HSE06 predicts that a Si vacancy with added H near the interface of SiO2 on Si0.75Ge0.25(001) strained to Si (depth in Si0.75Ge0.25 = 3.5 Å, relative to interface 1) (remark: one site in one model; a nearby site is lower; a lower state of another sort isn't counted; the defect moves or rebonds away from this site; not checked against measurements) has a binding energy of H (positive for bound) referenced to the H interstitial 8.3 Å deep in Si0.75Ge0.25, EF at the conduction-band minimum of Si0.75Ge0.25 of 2.35 eV.